DFT results

compound & symmetry & system & theory & result \\
\hline
MgCo$_{4}$O$_{8}$ & R3m & - & DFT-PBEsol & maximum spin magnetic moment on a single atom 2.538 Bohr magnetons \\
Hf3SSe5 & P3m1 & neutral Hf vacancy (site 3 of 3), 63-atom cell & DFT (LDA) & maximum spin magnetic moment on a single atom 0.000 Bohr magnetons \\
zircon GdVO$_{4}$ & - & - & PBE+U & maximum spin magnetic moment on a single atom 6.838 Bohr magnetons \\
magnesium cobalt titanium oxide (MgCoTi2O6) & R3 & - & DFT-PBE & maximum spin magnetic moment on a single atom 2.421 Bohr magnetons; energy of mixing ΔE$_{mix}$ (reference states: CoTiO$_{3}$ and MgTiO$_{3}$, both in space group R$\bar{3}$) 5.214 meV/atom \\